Simulation summary

hexagonal Pd2Ge [P-62m], -2% biaxial strain in the (0001) plane / PBEsol (remark: without LO-TO splitting) / maximum zone-center phonon frequency (no LO-TO splitting): 257 1/cm